DFT results

SrPd2CdAl (No. 119) was studied in r2SCAN meta-GGA (remark: doubtful: the k-mesh, or the interpolation on it, may be too coarse), where its unit cell dimension a equals 4.324 angstrom and its lattice constant c equals 11.54 angstrom. Nb3CN2 (Immm) (+3% shear strain between [010] and [001]) was studied in r2SCAN meta-GGA, where its average nearest-neighbor distance equals 2.172 angstrom, its distance from nitrogen to the closest atom in its first coordination shell equals 2.209 angstrom and its longest N bond length in the first coordination shell equals 2.286 angstrom. Within r2SCAN meta-GGA, Cs2KVBr6 (No. 225) (ferromagnetic (111) sheets with alternating magnetization) is found to have a calculated band gap of 0.00 eV. Within PBEsol+DMFT, Co7Ni (No. 139) is found to have a calculated band gap of 0.00 eV. Within AM05, BaLa2O2 (No. 139) (+3% (110) biaxial strain) (remark: doubtful: it relaxed to a cell whose proportions differ from the given one's by over 8%) is found to have an electronic density of states near the Fermi level (within about 0.2 eV) of 1.054 states/eV per atom, an E_strained − E_unstrained of 8.690 meV/atom and an average of the two in-plane principal stresses (tension taken as positive) of 1.655 GPa. Within PET-OMAD-S (machine-learned potential), Cd2Sn2HgTe5 (No. 8) is found to have a ΔEf of -0.25 eV per atom. Within HSE06 hybrid DFT, CuSO4 (copper sulfate) (No. 82) (remark: doubtful: it includes the strain energy of another functional's geometry) is found to have a ΔEf of -1.27 eV per atom. In experiments on CuSO4 (orthorhombic, Pnma), the formation enthalpy is -1.33 eV/atom (298 K). Ca3W2N6 (No. 139) (+2% (001) biaxial strain) was studied in HSE06 hybrid DFT, where its calculated band gap equals 0.00 eV.